DFT results

Task: estimate the HSE06 hybrid DFT result for a (1 0 1)-oriented surface of Ta2La3N6 (I4/mmm, no. 139) (7.9 Å film) (remark: doubtful: it includes the strain energy of another functional's geometry).
Answer: γ_surf 1.26 J/m²

Task: estimate the DFT-LDA result for a two-dimensional structure of TiHf2Se2Te4.
Answer: DOS near E_F (about ±0.4 eV) 0.297 states/eV per atom

Q: What does HSE12 give for the (110) surface of GaAlBi2 (I-42d) (6.7 Å film)?
A: The calculated E_g (direct) is 0.852 eV.

Q: What does r2SCAN meta-GGA give for a Ni dopant on an In site in indium(III) nitride (F-43m, no. 216) (3.7% Ni) (remark: doubtful: the moment doesn't fit the electron count, so bands are partly filled on this k-mesh)?
A: The total spin magnetic moment of the cell is 2.75 Bohr magnetons and the largest local spin magnetic moment μ_spin is 1.737 Bohr magnetons.

Task: estimate the rVV10 result for a Ti dopant on a Ta site in 1T-tantalum(IV) sulfide (1 in 9).
Answer: substitution energy -1.05 eV

Task: estimate the GGA-PBEsol result for a (1 1 0)-oriented surface of PtFeSc2 (P4/mmm, no. 123) (4.5 Å film).
Answer: WF 3.22 eV

Task: estimate the r2SCAN meta-GGA result for a neutral Al-site vacancy (site 3 of 3) in Al3Ga3P4Sb2 (Cm, no. 8) (36-atom cell).
Answer: average nearest-neighbor outward relaxation at the defect site -0.227 angstrom and maximum host-atom displacement 0.463 angstrom

Q: What does SevenNet-0 (machine-learned potential) give for SrPt3Si2 (P63/mmc)?
A: The lowest Γ-point phonon frequency excluding acoustic modes (imaginary reported as negative) is 22.82 cm^-1.